Simulation summary

Calculations on Cu-site Co in cuprite (Cu2O) with DFT-HSE06 yield a distance from the Co atom to its nearest neighbour, O (charge +1) of 1.84 Å, a displacement of the Co atom from the lattice site (charge +1) of 0.00 Å, a distance from the Co atom to its nearest neighbour, O (charge 0) of 1.83 Å and a displacement of the Co atom from the lattice site (charge 0) of 0.00 Å.
Calculations on a Co interstitial in α-Al2O3 (space group R-3c) with DFT-r2SCAN (remark: this charge state isn't settled) yield a distance from the Co atom to its nearest neighbour, O (charge +3) of 1.88 Å, a distance from the Co atom to its nearest neighbour, O (charge +2) of 1.91 Å, a distance from the Co atom to its nearest neighbour, O (charge -1) of 1.83 Å and a distance from the Co atom to its nearest neighbour, O (charge -3) of 1.96 Å.
With DFT-r2SCAN, we obtain for a Co interstitial in monoclinic ZrO2 (remark: this charge state isn't settled) a distance from the Co atom to its nearest neighbour, O (charge +1) of 1.99 Å.
Calculations on Pb-site Co in tetragonal TiPbO3 with DFT-HSE06 yield a distance from the Co atom to its nearest neighbour, O (charge +1) of 1.82 Å, a displacement of the Co atom from the lattice site (charge +1) of 1.28 Å, a distance from the Co atom to its nearest neighbour, O (charge 0) of 2.00 Å, a displacement of the Co atom from the lattice site (charge 0) of 0.91 Å, a distance from the Co atom to its nearest neighbour, O (charge -1) of 1.98 Å and a displacement of the Co atom from the lattice site (charge -1) of 1.42 Å.